First-principles data

| Compound | System | Theory | Zero-point energy term ΔZPE in the reaction barrier from the adsorbed state [eV] | ZPE correction to E_TS (referenced to the separated reactants) [eV] | ΔE_ZPE of adsorption into the pre-reaction state [eV] | ZPE correction to the reaction energy (separated reactants → product) [eV] |
|---|---|---|---|---|---|---|
| F-Si(100) surface (2×1, 1 F on each dimer atom) | etch step (*Si)2(*SiF)SiF + ClF(g) → (*Si)(*SiF)SiF2 + *SiCl (ClF breaking the Si-Si back bond), 1.18 nm² surface cell | r2SCAN+rVV10 | -0.04 | -0.01 | 0.03 | 0.06 |